Simulation summary

HSE06 predicts that a neutral Ir vacancy in MgIr2O6 (P42/mnm) (36-atom cell, from the pure elements) (remark: doubtful: it includes the strain energy of another functional's geometry) has a defect formation enthalpy ΔHf of 6.79 eV. HSE06 predicts that the (010) surface plane of La2OS2 (#36) (22.9 Å film) has a calculated Eg (direct) of 2.999 eV.